With HSE06, we obtain for SrGaTaO5 (C2/c) (+1.5% uniaxial strain along [010]) a volume of 14 Å³ per atom.
Calculations on BaTiSe$_{3}$ (No. 194) (-1% [0001] uniaxial strain) with rMS-RPBEl yield a volume of 27 Å³ per atom.